Calculated properties

Q: What does LDA give for a sheet of CdBr2?
A: The electron affinity is 4.1 eV.

Task: estimate the r2SCAN+rVV10 result for a 2D sheet of ZrSnS2Se2 (in-plane εxx = εyy = -0.5%) (remark: doubtful).
Answer: electron affinity 6.3 eV

Task: estimate the LDA result for a 2D sheet of SnSe.
Answer: electron affinity 3.7 eV

Q: What does r2SCAN give for a 2D sheet of InGa2TeSe2 (uniaxial ΔL/L0 = +1% along the in-plane direction orthogonal to a shortest lattice vector) (remark: doubtful)?
A: The electron affinity is 3.9 eV.

Q: What does HSE06 give for a sheet of GeBiSbS4 (remark: doubtful)?
A: The electron affinity is 5.9 eV.

Task: estimate the PBEsol result for a sheet of Hf4Se3Te5 (+1.5% biaxial strain in its plane).
Answer: electron affinity 4.8 eV

Task: estimate the LDA result for a 2D sheet of ScGeBiTe4 (in-plane εxx = εyy = +0.75%) (remark: doubtful).
Answer: electron affinity 5.1 eV

Task: estimate the HSE06 result for a sheet of CoI2 (on the lattice of CdI2).
Answer: electron affinity 4.0 eV

Q: What does PBEsol give for a 2D sheet of ordered GeSe0.5Te0.5 (+1.5% uniaxial strain along the shortest lattice vector) (remark: doubtful)?
A: The electron affinity is 3.7 eV.

Q: What does LDA give for a 2D sheet of BiSb3SeTe5 (uniaxial ΔL/L0 = +4% along the in-plane direction orthogonal to a shortest lattice vector) (remark: doubtful)?
A: The electron affinity is 4.8 eV.

Task: estimate the r2SCAN result for a sheet of WMoS3Se (+1% uniaxial strain in its plane, at right angles to a shortest lattice vector) (remark: doubtful).
Answer: electron affinity 4.4 eV

Q: What does rSCAN give for a sheet of Sn2HfS6?
A: The electron affinity is 5.6 eV.

Task: estimate the PBEsol+D3(BJ) result for a sheet of Sn2GeSe6 (-0.5% biaxial strain in its plane).
Answer: electron affinity 5.4 eV

Q: What does LDA give for a 2D sheet of BiOI?
A: The electron affinity is 4.9 eV.

Q: What does sX-LDA give for a 2D sheet of Ge2Bi2Se5 (in-plane εxx = εyy = -0.5%)?
A: The electron affinity is 5.1 eV.

Task: estimate the PBEsol result for a 2D sheet of Bi2O2ClBr (in-plane εxx = εyy = -1%) (remark: doubtful).
Answer: electron affinity 4.6 eV

Q: What does PBEsol+U give for a sheet of AmOBr?
A: The electron affinity is 4.6 eV.

Task: estimate the PBEsol result for a 2D sheet of MgCl2 (in-plane εxx = εyy = +1%).
Answer: electron affinity 2.3 eV

Q: What does HSE06 give for a sheet of GeSb2Se4 (remark: doubtful)?
A: The electron affinity is 4.6 eV.

Task: estimate the LDA result for a 2D sheet of InSiTe3.
Answer: electron affinity 4.5 eV

Q: What does LDA give for a 2D sheet of SnS?
A: The electron affinity is 3.4 eV.

Q: What does SCAN give for a 2D sheet of ZrSe3?
A: The electron affinity is 4.7 eV.

Q: What does LDA give for a 2D sheet of BiTeCl (remark: doubtful)?
A: The electron affinity is 4.3 eV.

Q: What does PBEsol+D3(BJ) give for a 2D sheet of BiSbTe3 (+4% uniaxial strain along the shortest lattice vector)?
A: The electron affinity is 4.7 eV.